{"formula": "cubic perovskite cesium cadmium fluoride", "sg": "Pm-3m", "case": "-1% biaxial strain in the (001) plane", "xc": "HSE06@PBE", "calculated VBM–CBM gap [eV]": 5.2}
{"formula": "Mn3InC", "sg": "Pm-3m", "case": "spins alternating (111) planes", "xc": "PW91", "calculated VBM–CBM gap [eV]": 0.0}
{"formula": "In3GaAl2P6", "sg": "P3m1", "xc": "PBE", "calculated VBM–CBM gap [eV]": 0.9}
{"formula": "Zn3S2Se", "sg": "P3m1", "case": "+4.5% biaxial strain in the (0001) plane", "xc": "HSE06@PBE", "calculated VBM–CBM gap [eV]": 2.4}